In diffusing along the Σ11 (113)[1-10] STGB of fcc Cu
functional: DFT-r2SCAN
remark: this method missed its lab check
activation energy for migration of the In–vacancy pair on Cu sites along [1-10]: 0.85 eV
activation energy for migration of the In–vacancy pair on Cu sites along [33-2]: 1.21 eV